Calculated properties

Si dangling bond with one Ge, one O and one Si neighbour near the interface of HfO2/SiO2 on (001)-oriented Si0.5Ge0.5 strained to Si, 0.4 Å into the Si0.5Ge0.5 from interface 4, the lower (001) face of Si0.5Ge0.5 against SiO2, total charge 0, reaction: among the atoms of Si• + HF, a step that breaks Hf-F and forms Si-F | HISS (remark: one path at one site in one model; the products have a lower arrangement; not checked against measurements) | energy of the final state relative to the neutral dangling bond alone and HF in the gas: -1.19 eV
three-coordinated Si defect (2 × N, 1 × O neighbors) near the interface of Si(001) with Si2N2O, 3.4 Å into the amorphous Si2N2O from interface 2, total charge 0, reaction: Si• + HF → Si-F + H | r²SCAN+rVV10 (remark: one path at one site in one model; the released atom ends up bonded, not free; an end point may not be fully relaxed; not checked against measurements) | energy of the final state relative to the neutral dangling bond alone and HF in the gas: -1.20 eV